Calculated properties

SrAl2TiO6 (space group R32), at 12 GPa; WC; calculated direct gap E_g,dir: 1.959 eV
rocksalt PbTe, +1.5% axial strain in the [001] direction; PW91; calculated direct gap E_g,dir: 0.788 eV [experiment: unstrained PbTe (rocksalt, Fm-3m): smallest direct gap 0.32 eV (300 K, direct)]
ZrPtS4 (space group P2/m), +1.6% isotropic strain within the (100) plane; HSE06; calculated direct gap E_g,dir: 1.708 eV
AgO4I (space group I-42m), +0.5% isotropic strain within the (001) plane; HSE06; calculated direct gap E_g,dir: 2.319 eV